Computed values

tetragonal HfPtMn (space group #107) by LDA => net spin moment 0.00 μB per atom
4H(b)-TaSe$_{2}$ by r2SCAN => DOS within ~0.4 eV of E$_{F}$ 0.532 states/eV per atom